crystal & theory & modulus of rigidity (G) [GPa] & tensile modulus [GPa] \\
\hline
L21 Cu$_{2}$HfAl & DFT-r2SCAN & 59 & 155 \\